According to r2SCAN+rVV10, Cu2HgSnTe4 in Cmcm has a net magnetic moment μ of 0.00 μB/atom.
At the r2SCAN meta-GGA level, CsCl-type TiCo shows a net magnetic moment μ of 0.45 μB/atom.
At the r2SCAN meta-GGA level, scandium tantalate in I4_1md shows a net magnetic moment μ of 0.00 μB/atom.
At the r2SCAN meta-GGA level, W2Be in I4/mcm shows a net magnetic moment μ of 0.00 μB/atom.
According to r2SCAN+rVV10, CsZr8Si8Sb4Te4 in Cmmm has a net magnetic moment μ of 0.00 μB/atom.
According to r2SCAN+rVV10, HgIn14Se14 in R3 has a net magnetic moment μ of 0.00 μB/atom.
At the r2SCAN+rVV10 level, Na2ZnSe2 in Ibam shows a net magnetic moment μ of 0.00 μB/atom.
At the r2SCAN meta-GGA level, KAg2SbS4 in I-42m shows a net magnetic moment μ of 0.00 μB/atom.